At the r2SCAN on r2SCAN+rVV10 geometries level, a surface N atom (bonded to 2 H and Si, and to O of the adsorbate; level with the adsorbate-free surface's top heavy atom) beside adsorbed atomic O on β-Si$_3$N$_4$ (0001) facet functionalized with NH$_2$ at 6.0/nm² and NH at 6.0/nm² (θ = 0.67 nm⁻²) (remark: at best metastable, as a reacted form is lower) shows a ground-state Bader charge of N of -0.92 e and a Bader atomic charge q(N) in the core-hole final state, hole charge counted of -1.02 e.
According to r2SCAN on r2SCAN+rVV10 geometries, an N atom (bonded to 2 C and Zr; one of 2 alike) of intact adsorbed Zr(NMe2)4 on bare NiAl (110) substrate (θ = 1.08 nm⁻²) (remark: the hole is probably overscreened in this small cell) has a Bader atomic charge q(N) in the core-hole final state, hole charge counted of -1.19 e and a ΔN$_{Bader}$ of the adsorbate (core-hole state minus ground state, overestimates charge transfer) of 0.62.
According to r2SCAN on r2SCAN+rVV10 geometries, a surface N atom (bonded to 2 H, and to C of the adsorbate; donating an H bond to N; 0.9 Å above the adsorbate-free surface's top heavy atom) beside reacted CO (turned into CH2NO (with NH2 from the slab, on Si)) on Si(100)-(2×1), with one NH2 and one H on each dimer, and every NH2 on the same side of the row (coverage 0.85 per nm²) (remark: other products may be lower) has a ground-state Bader charge of N of -1.36 e and a Bader atomic charge q(N) in the core-hole final state, hole charge counted of -1.35 e.
According to r2SCAN on r2SCAN+rVV10 geometries, a surface N atom (bonded to 3 Al, and to W of the adsorbate; 0.1 Å above the adsorbate-free surface's top heavy atom) beside intact adsorbed WF6 on bare AlN (10$\bar{1}$0) substrate (θ = 1.08 nm⁻²) (remark: partly dissociated, with a bond stretched by over 18%; at best metastable, as a reacted form is lower) has a ground-state Bader charge of N of -1.80 e.
According to r2SCAN, an N atom (bonded to 1 Al at 1.86 Å and 3 Ti at 1.97 to 2.03 Å; bonded to the added Al; in the electrode's outer plane) at Al on Ti's site (0.9 Å outside the electrode's outer plane) in a stack of amorphous HfO$_2$ sandwiched between TiN(001) electrodes with 5.2 additional O atoms/nm² (remark: one small model of the interface; the stack has a lower, rebuilt form; includes a wider rearrangement of the stack; atoms move off their sites) has a ground-state Bader charge of N of -1.78 e.
At the r2SCAN on r2SCAN+rVV10 geometries level, an N atom (in C12H34N4Zr; bonded to H, 2 C and Zr) of reacted Zr(NEtMe)4 (turned into C12H34N4Zr (with H2 from the slab, on O)) on α-cristobalite SiO2(101) with 4.9 single silanols per nm² (coverage 0.61 per nm²) (remark: other products may be lower) shows a ground-state Bader charge of N of -1.19 e, a Bader atomic charge q(N) in the core-hole final state, hole charge counted of -1.23 e and a ΔN$_{Bader}$ of the adsorbate (core-hole state minus ground state, overestimates charge transfer) of 0.08.
At the r2SCAN level, interstitial N in RhAl (space group Pm-3m) (another low site, N next to 2 Al and 4 Rh, 1.49 Å from the nearest ideal Al site) shows a QTAIM atomic charge q(N) of -1.72 e and a nitrogen atomic volume V from Bader partitioning of 10.2 Å3.
At the r2SCAN on r2SCAN+rVV10 geometries level, an N atom (in C3H9AlN; bonded to 3 C and Al) of reacted AlH3(NMe3) (split into C3H9AlN (on Ir) and 3 × H (on Ir)) on adsorbate-free Ir(111) (θ = 0.98 nm⁻²) (remark: other products may be lower; the hole is probably overscreened in this small cell) shows a Bader atomic charge q(N) in the core-hole final state, hole charge counted of -1.21 e and a ΔN$_{Bader}$ of the adsorbate (core-hole state minus ground state, overestimates charge transfer) of 0.53.